## Al1 O3 Y1 in Imma
r2SCAN results
electron effective mass m*: 0.77 m₀

## Mo1 Si8 W3 in P2/m
PBEsol results
average DOS within approximately ±0.4 eV of the Fermi level: 0.128 states/eV per atom

## O5 Ta2 in Cmmm, biaxially strained by -1% in the (010) plane
LDA results
hole effective mass (harmonic mean over directions): 2.041 m₀
E_strain: 5.014 meV per atom
direction-averaged in-plane stress σip (positive for tension): -5.635 GPa

## Al3 In1 N4 in P3m1
PBEsol results
remark: without LO-TO splitting
ω_max(Γ): 806 cm⁻¹

## Pb4 Se3 Sn2 Te3 in Cm
PBEsol results
Pb-site bond distance averaged over the first neighbor shell: 3.128 Å

## Fe1 Ni1 O4 Zn1 in Imma, biaxially strained by -1% in the (100) plane
PBE results
mean atomic volume: 10.0 Å³ per atom

## La1 Li1 O7 Sb2 in I-4m2, biaxially strained by -4.5% in the (001) plane
PET-OMat-S+D3(BJ) (machine-learned potential) results
E_strain: 25.45 meV per atom
direction-averaged in-plane stress σip (positive for tension): -6.097 GPa

## Ga1 N3 Sc1 Y1 in P3m1
PBE results
C33: 357.8 GPa
C44: 68.07 GPa
hole effective mass (harmonic mean over directions): 0.636 m₀

## Ba1 H6 Li2 Sr1 in P4/mmm
PBEsol results
theoretical bandgap: 1.73 eV

## Ag1 Th2 in I4/mcm
SevenNet-0 (machine-learned potential) results
remark: without LO-TO splitting
ω_max(Γ): 134 cm⁻¹

## Co3 Ge1 Mg2 O6 in P3m1
PBE results
formation energy from the elements: -1.27 eV/atom

## Mg1 Se1 Te2 Zn2 in Cm
PBEsol results
ΘD (elastic): 215.7 K

## Y3Si6N11 in P4bm, -1.5% biaxial strain in the (001) plane
GFN1-xTB (tight binding) results
remark: doubtful
hole effective mass (harmonic mean over directions): 5.725 m₀

## GaAlO3 in Cm
PBE results
hole effective mass (harmonic mean over directions): 3.711 m₀

## Al2 Na1 Zn2 in I4/mmm
PBEsol results
formation energy from the elements: 0.14 eV/atom

## Ag3 Mg2 Zn1 in R-3m
PBE results
remark: without LO-TO splitting
ω_max(Γ): 288 cm⁻¹

## Se3 W1 in P4/nmm
AM05 results
remark: doubtful: it relaxed to a cell whose proportions differ from the given one's by over 8%
mean atomic volume: 33.0 Å³ per atom

## LiAu3O2 in R-3m
LDA results
theoretical bandgap: 1.01 eV

## C5 Si4 Sn1 in Cm, +1% axial strain in the [010] direction
GFN1-xTB (tight binding) results
remark: doubtful
hole effective mass (harmonic mean over directions): 0.809 m₀

## Al1 Cu1 Nb2 in Pmmm
PBEsol results
formation energy from the elements: -0.12 eV/atom

## WC-type TaAs, biaxially strained by -3% in the (0001) plane
optB88-vdW results
mean atomic volume: 17.2 Å³ per atom

## O8 Ti3 Zr1 in C222, +1% axial strain in the [010] direction
PBE results
E_strain: 0.340 meV per atom
uniaxial stress σ (positive in tension): 1.051 GPa

## LiCu2 in I4/mmm
PET-OMat-S (machine-learned potential) results
remark: without LO-TO splitting
ω_max(Γ): 415 cm⁻¹

## Na2 S1 in P6_3/mmc
PBE results
formation energy from the elements: -0.97 eV/atom
observed: Na2 S1 (cubic, Fm-3m): formation enthalpy -372 kJ/mol (298 K)